Task: estimate the rev-vdW-DF2 result for Mo(CO)6* on Si-terminated tetragonal MoSi2(112) with Cl* preadsorbed at 6.1 nm⁻² (1.65 nm² of surface per periodic cell) (remark: the surface itself rearranges; the search may have missed a lower arrangement of the layer; may include a further rebuilding of the surface).
Answer: maximum Mo-C bond length within the adsorbate 2.06 Å and C–O bond distance in the adsorbate 1.15 Å